[DFT (r2SCAN)] InAl₃P₄ (P4̄3m), W substitutional on Al (W_Al), an ordered alloy: QTAIM charge of the W atom with the defect in the +2 charge state = 1.26 e, QTAIM charge of the W atom with the defect in the +1 charge state = 1.17 e